At the transition-state theory on optB88-vdW//r2SCAN+rVV10 level, the reaction O-H* + Ru(tmm)(CO)3 → O-Ru(CO)3(tmm·H)* (Ru(tmm)(CO)3 = tricarbonyl(trimethylenemethane)ruthenium) at a full inhibitor layer of acetic acid (bound by AcOH + OH* → C2H3O2* + H2O; 4.1 per nm²), less one molecule per cell, on amorphous MoO3 with 4.1 OH per nm² (a model of molybdenum's native oxide) (1.46 nm² cell, gas at 10 Pa) (remark: not checked against measurements; a structure isn't fully relaxed; from a constrained structure, not a true saddle; one patch of a glass that a learned potential made; the product can fall back, so it assumes a further step that takes 1 s; the reference layer relaxed to a lower form; with estimated vibrations) shows a log10 of the net turnover frequency in s⁻¹ at 150 °C, neglecting competing reactions of -5.0, a log10 of the net turnover frequency in s⁻¹ at 250 °C, neglecting competing reactions of -6.5 and a log10 of the net turnover frequency in s⁻¹ at 350 °C, neglecting competing reactions of -7.6. According to transition-state theory on optB88-vdW//r2SCAN+rVV10, the reaction O-[C3H9Si]* + HfCl4 → O-HfCl3* + [C3H9Si]Cl at a full inhibitor layer of (dimethylamino)trimethylsilane (bound by SiMe3(NMe2) + H* → SiC3H9* + C2H7N; 2.7 per nm²) on amorphous Al2O3 with 7.2 OH per nm² (1.11 nm² cell, gas at 10 Pa) (remark: not checked against measurements; one patch of a glass that a learned potential made; the slab has a lower form; with estimated vibrations) has a log10 of the net turnover frequency in s⁻¹ at 150 °C, neglecting competing reactions of -6.0, a log10 of the net turnover frequency in s⁻¹ at 250 °C, neglecting competing reactions of -5.2 and a log10 of the net turnover frequency in s⁻¹ at 350 °C, neglecting competing reactions of -4.6.